Computed values

Within PBEsol ΔSCF on r2SCAN+rVV10 geometries, an F atom (in ClF2; bonded to Cl) of reacted ClF3 (split into ClF2 (on In and O) and F (on Zn)) on bare amorphous InGaZnO4 (coverage 0.86 per nm²) (remark: its lab check passed, but had no case like this; one small patch, and a learned potential made the glass; other products may be lower; less sure, as electrons probably drifted into a level that the hole pulls down) is found to have a core-level F 1s binding energy (from the vacuum level of the adsorbate-free surface, calibrated to one measured line) of 691.99 eV. A surface F atom (bonded to 2 Hf; 0.9 Å below the surface's top heavy atom; one of 9 alike) of fluorinated (-111) surface of monoclinic HfO2 with 18.3 F atoms per nm² was studied in r2SCAN ΔSCF on r2SCAN+rVV10 geometries (remark: its lab check passed, but had no case like this; the surface is metastable, as it has a lower form), where its core-level F 1s binding energy (from the vacuum level, calibrated to one measured line) equals 692.22 eV. Within r2SCAN ΔSCF on r2SCAN+rVV10 geometries, an F atom (bonded to 3 Mo of the surface; one of 2 alike) of reacted hexafluorobutadiene (split into C4F4 (on Mo) and 2 × F (on Mo)) on pristine molybdenum (110) substrate (areal coverage of 0.89 per square nanometer) (remark: its lab check passed, but had no case like this; other products may be lower) is found to have a core-level F 1s binding energy (from the Fermi level, calibrated to one measured line) of 684.59 eV. An F atom (in F3Si; bonded to Si; one of 3 alike) of reacted SiF4 (split into CH3F3Si (with CH3 from the slab, with no bond to the surface) and F (on Si)) on α-cristobalite SiO2(101) with 2.4 OSiMe3 and 2.4 OH per nm² (coverage 0.61 per nm²) was studied in PBEsol ΔSCF on r2SCAN+rVV10 geometries (remark: its lab check passed, but had no case like this; one of several forms of this termination; other products may be lower), where its core-level F 1s binding energy (from the vacuum level of the adsorbate-free surface, calibrated to one measured line) equals 692.20 eV. Within r2SCAN ΔSCF on r2SCAN+rVV10 geometries, an F atom (bonded to Al of the surface) of reacted SF4 (split into F2OS (with O from the slab, with no bond to the surface), HF (with H from the slab, with no bond to the surface) and F (on Al)) on a-Al2O3 with OH coverage of 7.2 nm⁻² (areal coverage of 0.90 per square nanometer) (remark: its lab check passed, but had no case like this; one small patch, and a learned potential made the glass; the surface is metastable, as it has a lower form; other products may be lower) is found to have a core-level F 1s binding energy (from the vacuum level of the adsorbate-free surface, calibrated to one measured line) of 690.02 eV. An F atom (bonded to Al and Ru of the surface; one of 2 alike) of reacted SF6 (split into F3S (on Ru), 2 × F (on Al and Ru) and F (on Al)) on clean RuAl(110) surface (areal coverage of 1.00 per square nanometer) was studied in r2SCAN ΔSCF on r2SCAN+rVV10 geometries (remark: its lab check passed, but had no case like this; other products may be lower), where its core-level F 1s binding energy (from the Fermi level, calibrated to one measured line) equals 683.95 eV. Within RPBE ΔSCF on r2SCAN+rVV10 geometries, an F atom (bonded to N; one of 3 alike) of intact adsorbed NF3 on pristine NiSi(010) in the Pnma setting with b as the smallest lattice parameter (areal coverage of 0.89 per square nanometer) (remark: its lab check passed, but had no case like this; the thin slab distorts; the surface is metastable, as it has a lower form; at best metastable, as a reacted form is lower) is found to have a core-level F 1s binding energy (from the Fermi level, calibrated to one measured line) of 686.36 eV. An F atom (bonded to Al of the surface) of reacted NF3 (split into N (on Al and Ni) and 3 × F (on Al)) on clean NiAl(110) surface (areal coverage of 1.08 per square nanometer) was studied in PBEsol ΔSCF on r2SCAN+rVV10 geometries (remark: its lab check passed, but had no case like this; other products may be lower), where its core-level F 1s binding energy (from the Fermi level, calibrated to one measured line) equals 683.56 eV. Within r2SCAN ΔSCF on r2SCAN+rVV10 geometries, an F atom (bonded to C; one of 5 alike) of intact adsorbed hexafluorobutadiene on p(2×2)-O/Ir(111) (0.25 ML, fcc hollow) (areal coverage of 0.98 per square nanometer) (remark: its lab check passed, but had no case like this; at best metastable, as a reacted form is lower; a bond of the surface opens) is found to have a core-level F 1s binding energy (from the Fermi level, calibrated to one measured line) of 685.98 eV. An F atom (in C4F5; bonded to C; one of 4 alike) of reacted hexafluorobutadiene (split into C4F5 (on Ti) and F (on Ti)) on bare TiN(100) (coverage 0.86 per nm²) was studied in RPBE ΔSCF on r2SCAN+rVV10 geometries (remark: its lab check passed, but had no case like this; other products may be lower; the hole is probably overscreened in this small cell; a charge-transfer final state, so the main line may lie higher), where its core-level F 1s binding energy (from the Fermi level, calibrated to one measured line) equals 688.54 eV. An added F atom (bonded to 2 Al at 1.83 to 1.85 Å with an angle of 131°; 0.9 Å into the amorphous Al2O3 from the interface) at an O vacancy with added F (charge +1; 0.9 Å into the amorphous Al2O3 from the interface) in a stack of amorphous Al2O3 on the (-201) surface of β-Ga2O3 was studied in r2SCAN ΔSCF on HSE06 geometries (remark: atoms' shifts narrowly missed their lab check; one small model of the interface; the glass has partly ordered), where its core-level F 1s binding energy (from the valence band maximum of β-Ga2O3, calibrated to one measured line) equals 685.78 eV. Within PBEsol ΔSCF on r2SCAN+rVV10 geometries, an F atom (in CF2; bonded to C; one of 2 alike) of reacted CF3 (split into CF2 (on Co and Si) and F (on Si)) on pristine CoSi2(111) terminated by a complete Si–Co–Si triple layer (areal coverage of 0.91 per square nanometer) (remark: its lab check passed, but had no case like this; other products may be lower) is found to have a core-level F 1s binding energy (from the Fermi level, calibrated to one measured line) of 685.70 eV. An F atom (bonded to Zr of the surface; F-surface Zr 2.20 Å) of reacted NF3 (split into NO (with O from the slab, with no bond to the surface) and 3 × F (on Zr)) on hydroxylated m-ZrO2(-111) slab with 4.5 bridge-bonded OH per nm² of surface (areal coverage of 0.75 per square nanometer) was studied in PBEsol ΔSCF on r2SCAN+rVV10 geometries (remark: its lab check passed, but had no case like this; other products may be lower; less sure, as electrons probably drifted into a level that the hole pulls down), where its core-level F 1s binding energy (from the vacuum level of the adsorbate-free surface, calibrated to one measured line) equals 688.82 eV. An F atom (bonded to 3 Co of the surface; one of 2 alike) of reacted SF6 (split into F4S (on Co) and 2 × F (on Co)) on pristine cobalt (0001) substrate (areal coverage of 1.19 per square nanometer) was studied in RPBE ΔSCF on r2SCAN+rVV10 geometries (remark: its lab check passed, but had no case like this; other products may be lower), where its core-level F 1s binding energy (from the Fermi level, calibrated to one measured line) equals 683.77 eV. Within PBEsol ΔSCF on HSE06 geometries, an added F atom (bonded to 2 Al at 1.76 to 1.98 Å with an angle of 113°; 4.2 Å into the amorphous Al2O3 from the interface) at an O vacancy with added 2 F (charge 0; 5.6 Å into the amorphous Al2O3 from the interface) in a stack of non-crystalline Al2O3 layer over a non-crystalline InGaZnO4 underlayer (remark: atoms' shifts narrowly missed their lab check; one small model of the interface) is found to have a core-level F 1s binding energy (from the valence band maximum of amorphous InGaZnO4, calibrated to one measured line) of 684.26 eV. Within r2SCAN ΔSCF on r2SCAN+rVV10 geometries, an F atom (in F4W; bonded to W, and to Ru of the surface; one of 2 alike) of the adsorbed product of the step WF5* → WF4* + F* (earlier: WF6 dissociates at its bond to F) on pristine ruthenium (0001) substrate (areal coverage of 0.99 per square nanometer) (remark: its lab check passed, but had no case like this; the product may have lower forms) is found to have a core-level F 1s binding energy (from the Fermi level, calibrated to one measured line) of 684.65 eV. An F atom (in F2Si; bonded to Si; one of 2 alike) of reacted SiF2 (turned into F2H2NSi (with NH2 from the slab, on Si)) on β-Si3N4(0001) with 6.0 NH2 and 6.0 NH per nm² (coverage 0.67 per nm²) was studied in HSE06 ΔSCF on r2SCAN+rVV10 geometries (remark: its lab check passed, but had no case like this; other products may be lower), where its core-level F 1s binding energy (from the vacuum level of the adsorbate-free surface, calibrated to one measured line) equals 690.13 eV. An F atom (bonded to C; one of 3 alike) of intact adsorbed CF3COOH on pristine copper (111) substrate (areal coverage of 1.14 per square nanometer) was studied in r2SCAN ΔSCF on r2SCAN+rVV10 geometries (remark: its lab check passed, but had no case like this; the hole is probably overscreened in this small cell; a charge-transfer final state, so the main line may lie higher), where its core-level F 1s binding energy (from the Fermi level, calibrated to one measured line) equals 688.41 eV. An F atom (in F5Mo; bonded to Mo, and to Al of the surface; one of 4 alike) of the adsorbed product of the step MoF6 → MoF5* + F* on pristine aluminum (111) substrate (areal coverage of 0.91 per square nanometer) was studied in PBEsol ΔSCF on r2SCAN+rVV10 geometries (remark: its lab check passed, but had no case like this; the product may have lower forms), where its core-level F 1s binding energy (from the Fermi level, calibrated to one measured line) equals 685.34 eV. An F atom (bonded to 3 Rh of the surface) of adsorbed atomic F on pristine rhodium (111) substrate (areal coverage of 1.01 per square nanometer) was studied in r2SCAN ΔSCF on r2SCAN+rVV10 geometries (remark: its lab check passed, but had no case like this), where its core-level F 1s binding energy (from the Fermi level, calibrated to one measured line) equals 682.73 eV. Within r2SCAN ΔSCF on r2SCAN+rVV10 geometries, an F atom (bonded to W, and to Ti of the surface; F-W 2.12 Å, F-surface Ti 2.05 Å; one of 2 alike) of intact adsorbed WF6 on clean C54-TiSi2(001) (areal coverage of 0.64 per square nanometer) (remark: its lab check passed, but had no case like this; the thin slab distorts; the surface is metastable, as it has a lower form; at best metastable, as a reacted form is lower) is found to have a core-level F 1s binding energy (from the Fermi level, calibrated to one measured line) of 684.00 eV. An F atom (in HF, which has no bond to the surface; bonded to H; donating an H bond to F) of reacted XeF2 (split into Xe (with no bond to the surface), HF (with H from the slab, with no bond to the surface) and F (on Si)) on 4H-SiC(0001) slab with one H atom bonded to each top-layer Si atom (areal coverage of 1.02 per square nanometer) was studied in r2SCAN ΔSCF on r2SCAN+rVV10 geometries (remark: its lab check passed, but had no case like this; other products may be lower), where its core-level F 1s binding energy (from the vacuum level of the adsorbate-free surface, calibrated to one measured line) equals 691.45 eV. Within PBEsol ΔSCF on r2SCAN+rVV10 geometries, a surface F atom (bonded to Si, and to Hf of the adsorbate; level with the adsorbate-free surface's top heavy atom) beside reacted HfCl4 (split into Cl3FHf (with F from the slab, on F) and Cl (on Si)) on Si(111) slab with every first-layer Si singly terminated by F (areal coverage of 0.87 per square nanometer) (remark: its lab check passed, but had no case like this; an idealized termination; other products may be lower) is found to have a core-level F 1s binding energy (from the vacuum level of the adsorbate-free surface, calibrated to one measured line) of 692.35 eV. A surface F atom (bonded to 3 Zn; 1.9 Å below the surface's top heavy atom; one of 4 alike) of fluorinated wurtzite ZnO(10-10), with 11.9 F per nm² was studied in r2SCAN ΔSCF on r2SCAN+rVV10 geometries (remark: its lab check passed, but had no case like this; the surface is metastable, as it has a lower form), where its core-level F 1s binding energy (from the vacuum level, calibrated to one measured line) equals 691.98 eV. Within PBEsol ΔSCF on r2SCAN+rVV10 geometries, a surface F atom (bonded to H and Al; donating an H bond to Cl; level with the adsorbate-free surface's top heavy atom) beside reacted HCl (split into Cl (on Al) and H (on F)) on (0001)-oriented AlN with three-quarters of a monolayer of fluorine atoms, referenced to the topmost aluminum layer (areal coverage of 1.00 per square nanometer) (remark: its lab check passed, but had no case like this; the slab has an unscreened polarization field; the slab's own field lowers the top's lines by roughly 0.55 eV against the substrate's; other products may be lower) is found to have a core-level F 1s binding energy (from the vacuum level of the adsorbate-free surface, calibrated to one measured line) of 693.34 eV. An F atom (bonded to C, and to W of the surface) of intact adsorbed hexafluoroacetylacetone (enol) on bare W(110) (coverage 0.88 per nm²) was studied in RPBE ΔSCF on r2SCAN+rVV10 geometries (remark: its lab check passed, but had no case like this), where its core-level F 1s binding energy (from the Fermi level, calibrated to one measured line) equals 687.20 eV.